First-principles data

formula; case; functional; result
second transition state in the aqueous cleavage of the Ge-Ge bond of Ge(OGeH3)(GeH3)2-GeH3 (a cluster model of germanium under its native oxide) by HF; "3 further explicit waters, etchant at 1 mol/L, direct path with no adduct; at this point: H transfer"; B3LYP-D4/C-PCM; "Ge–Ge_LG distance (LG: leaving group) 4.029 Å; modulus of the imaginary frequency ω_i 762 1/cm"
the first intermediate in the aqueous cleavage of the Ge-Ge bond of Ge(OGeH3)2(GeH3)-GeH3 (a cluster model of germanium under its native oxide) by water; "3 further explicit waters, in pure water, associative path; at this point: adduct"; B3LYP-D4/C-PCM; Ge–Ge_LG distance (LG: leaving group) 2.455 Å
first transition state in the aqueous cleavage of the Ge-Ge bond of Ge(GeH3)(OH)F-GeH3 (a cluster model of germanium) by water; "3 further explicit waters, in pure water, associative path; at this point: Ge-O forms and 2 H transfers"; B3LYP-D4/C-PCM; "Ge–Ge_LG distance (LG: leaving group) 2.441 Å; modulus of the imaginary frequency ω_i 710 1/cm; d(Ge–O) of the forming bond 1.987 Å; forming bond–leaving group bond angle 93 °"
transition state in the aqueous oxidation of the Ge-Ge bond of Ge(GeH3)3-GeH3 (a cluster model of germanium) by H2O2 with F⁻; "3 further explicit waters, etchant at 1 mol/L, its parts already together, one-step oxidation; at this point: 2 Ge-O bonds form, Ge-Ge breaks, O-O breaks and H transfer"; B3LYP-D4/C-PCM; "Ge–Ge_LG distance (LG: leaving group) 2.543 Å; modulus of the imaginary frequency ω_i 517 1/cm; d(Ge–O) of the forming bond 2.545 Å; forming bond–leaving group bond angle 51 °"